wurtzite Al0.86Sc0.14N(0001) capacitor with Ru(0001) electrodes under short-circuit boundary conditions, ordered-alloy slab of 8 cation planes, minority cations forming zigzag chains, hcp Ru strained to be commensurate with the slab, abrupt single-domain approximation / TASK on r2SCAN+rVV10 geometries (remark: the same calculation in HSE06 missed its lab check) / electron barrier (interface that the polarization points away from) 2.28 eV / electron barrier (interface that the polarization points toward) 2.63 eV / hole barrier (interface that the polarization points away from) 2.26 eV / hole barrier (interface that the polarization points toward) 1.91 eV
reaction Mo(CH2CHCH2)(Cp)* → Mo(Cp)* + CH2CHCH2* on Mo(110) / optB88-vdW//rev-vdW-DF2 (remark: the same calculation in rev-vdW-DF2 missed its lab check) / activation barrier from the adsorbed reactant 0.49 eV